First-principles data

compound	symmetry	system	experimental value	theory	remark	result
MgZn3S4	Cm	(010) surface, 7.7 Å film	-	SG4	doubtful: it includes the strain energy of another functional's geometry	surface energy 0.43 J/m2
hexagonal YPd2Al3	P6/mmm	substitutional Ni on the Al site, 1-in-18 replacement	-	HSE06 hybrid DFT	-	energy of substitution 0.78 eV
trigonal Cd4Hg2Se5Te	P3m1	neutral Hg vacancy (site 1 of 2), 48-atom supercell	-	r2SCAN meta-GGA	-	mean radial displacement of the defect's first coordination shell (positive outward) -0.218 Å; greatest distance moved by any host atom 0.303 Å
monoclinic Ge2PtSe2Te2	C2/m	-	-	r2SCAN+rVV10	doubtful: the gap is so narrow that the bands may be inverted	directionally averaged hole effective mass (harmonic mean) 0.394 m_0
monoclinic ScSbO4	P2_1/c	(001)-oriented surface, 5.3 Å slab	-	r2SCAN+D3(BJ)	-	surface energy 1.66 J/m2
GaAlN2	Cm	(010) surface, 7.9 Å film	-	r2SCAN meta-GGA	-	surface energy 2.25 J/m2
PtAu3	R-3m	(11-20) surface, 8.5 Å film	-	r2SCAN+SOC	-	work function φ 4.99 eV
tetragonal Ba4SnP	P4/mmm	(101)-oriented surface, 13.7 Å slab	-	HSE06 hybrid DFT	-	calculated energy gap 0.00 eV
clinopyroxene CaZnGe2O6	-	substitutional Si on the Ge site, 1-in-8 replacement	-	HSE06 hybrid DFT	doubtful: the cell isn't fully relaxed	calculated largest Eg near the Fermi energy 4.700 eV; calculated occupied-unoccupied gap 4.700 eV
CaIrO3-type magnesium metasilicate	-	substitutional Ag on the Mg site, 1-in-12 replacement	undoped MgSiO3 (enstatite, Pbca): band gap 8.8 eV (300 K, normal-incidence specular reflectance)	DFT-LDA	-	calculated largest Eg near the Fermi energy 3.883 eV; calculated occupied-unoccupied gap 0.359 eV
trigonal Ti3Mo2Si3C8	P3m1	substitutional Ga on the Si site (site 1 of 3), with 16.7% gallium	-	DFT-LDA	-	near-Fermi-level density of states (DOS, window half-width ≈ 0.4 eV) 0.353 states/eV per atom
tetragonal Pu2SOF2	P-4m2	-	-	DFT (PBEsol)	-	mean atomic volume 17.0 Å^3/atom
trigonal dititanium carbide	P-3m1	(10-10)-oriented surface, 10.5 Å slab	-	AM05	-	work function φ 2.01 eV
tetragonal TaMo4	I4/mmm	substitutional Nb on the Mo site (8-fold site), 1-in-20 replacement	-	DFT (PBEsol)	-	energy of substitution -0.29 eV
monoclinic HfGe2Si3N8	C2/m	substitutional Sn on the Si site (6-fold site), 1-in-6 replacement	-	DFT (PBEsol)	-	energy of substitution 3.11 eV
rhombohedral SrCu3	R-3m	substitutional Au on the Cu site (site 1 of 2), 1-in-24 replacement	-	DFT (PBEsol)	-	energy of substitution -0.73 eV
monoclinic MgCd3SeSTe2	Cm	-	-	B3PW91	-	calculated energy gap 2.00 eV
tetragonal Ti5CrSi2	P-4m2	-	-	WC	-	near-Fermi-level density of states (DOS, window half-width ≈ 0.4 eV) 1.417 states/eV per atom
tetragonal BaPt4Si4	I4/m	(100)-oriented surface, 8.4 Å slab	-	HSE06 hybrid DFT	doubtful: it includes the strain energy of another functional's geometry	surface energy 1.30 J/m2
CaAg2Sn	Pmmn	-	-	PET-OMat-S (machine-learned potential)	doubtful: it relaxed to a cell whose proportions differ from the given one's by over 8%	bulk modulus 44 GPa
rhombohedral MoBiF6	R-3	neutral Bi vacancy, 32-atom supercell	-	HSE06 hybrid DFT	-	calculated occupied-unoccupied gap 2.243 eV; total magnetic moment per cell 9 Bohr magnetons; maximum spin magnetic moment on a single atom 2.005 Bohr magnetons
BaMg2S3	Immm	(010) surface, 5.2 Å film	-	DFT (PBEsol)	-	ionization potential (IP) 5.39 eV
D022 niobium trialuminide	-	substitutional In on the Al site (site 2 of 2), with 6.67% indium	-	HISS	-	near-Fermi-level density of states (DOS, window half-width ≈ 0.4 eV) 0.126 states/eV per atom
Y2ZrN3	P-3m1	(10-10) surface, 5.8 Å film	-	vdW-DF3-opt2	-	work function φ 3.42 eV